Calculated properties

formula	symmetry	functional	cell volume per atom [Å³/atom]
Sc4S5	I4/m, no. 87	r²SCAN	19.3